| Formula | Symmetry | Case | Theory | Remark | Result |
|---|---|---|---|---|---|
| Co1 Ge1 Mn2 | P4/mmm, #123 | biaxially strained by +3% in the (001) plane, cell otherwise fixed | rVV10 | - | density of states N(E) averaged over approximately E<sub>F</sub> ± 0.2 eV 0.917 states/eV per atom; mean Fermi velocity ⟨v<sub>F</sub>⟩ 1.914 10⁵ m/s; near-E<sub>F</sub> spin polarization -17.03 %; maximum local spin moment 2.374 Bohr magnetons; magneto-crystalline anisotropy energy per atom (positive values indicate an easy axis) 0.076 meV/atom; MAE per unit volume (positive for easy-axis anisotropy) 0.939 MJ/m³ |
| Cu1 Lu2 N3 | Immm, #71 | keeping the La<sub>2</sub>CuN<sub>3</sub> lattice | PBEsol+U | - | density of states N(E) averaged over approximately E<sub>F</sub> ± 0.2 eV 0.536 states/eV per atom |
| Ag1 Br4 Cu2 | P-42m, #111 | external pressure of 1 GPa | r2SCAN meta-GGA | - | density of states N(E) averaged over approximately E<sub>F</sub> ± 0.2 eV 0.943 states/eV per atom |
| Ag1 Ni3 | Pm-3m, #221 | - | DFT (PBEsol) | doubtful | density of states N(E) averaged over approximately E<sub>F</sub> ± 0.2 eV 1.434 states/eV per atom; mean Fermi velocity ⟨v<sub>F</sub>⟩ 2.374 10⁵ m/s |
| IrRu4Ag | P3m1 | on the lattice of IrCo4Ag | HSE06 hybrid DFT | - | density of states N(E) averaged over approximately E<sub>F</sub> ± 0.2 eV 0.650 states/eV per atom |
| BaCoCu2 | R-3m | - | DFT (PBEsol) | - | density of states N(E) averaged over approximately E<sub>F</sub> ± 0.2 eV 1.041 states/eV per atom; mean Fermi velocity ⟨v<sub>F</sub>⟩ 2.238 10⁵ m/s; near-E<sub>F</sub> spin polarization -52.45 %; polycrystalline shear modulus in the Voigt-Reuss-Hill approximation 24.80 GPa; E<sub>VRH</sub> 65.83 GPa; second-order elastic constant C<sub>11</sub> 153.2 GPa |
| body-centered tetragonal indium | - | uniaxial strain ε = +3% along [001] | r2SCAN meta-GGA | - | density of states N(E) averaged over approximately E<sub>F</sub> ± 0.2 eV 0.407 states/eV per atom; mean Fermi velocity ⟨v<sub>F</sub>⟩ 16.32 10⁵ m/s |
| Ni4In3Sn2Sb | P3m1 | -3.6% biaxial strain in the (0001) plane | WC | - | density of states N(E) averaged over approximately E<sub>F</sub> ± 0.2 eV 0.365 states/eV per atom |
| Cr1 Ti2 Zn1 | P4/mmm, #123 | - | r2SCAN meta-GGA | - | density of states N(E) averaged over approximately E<sub>F</sub> ± 0.2 eV 0.910 states/eV per atom; mean Fermi velocity ⟨v<sub>F</sub>⟩ 2.820 10⁵ m/s |
| Ag2 Al3 Cu4 Pt1 | P3m1, #156 | - | r2SCAN meta-GGA | - | density of states N(E) averaged over approximately E<sub>F</sub> ± 0.2 eV 0.336 states/eV per atom |
| Ta2NbSiC4 | P3m1 | - | HSE06 hybrid DFT | - | density of states N(E) averaged over approximately E<sub>F</sub> ± 0.2 eV 0.189 states/eV per atom |
| Ce1 F1 Te1 | P6<sub>3</sub>/mmc, #194 | - | r2SCAN meta-GGA | - | density of states N(E) averaged over approximately E<sub>F</sub> ± 0.2 eV 1.826 states/eV per atom; near-E<sub>F</sub> spin polarization 100 %; maximum local spin moment 0.987 Bohr magnetons |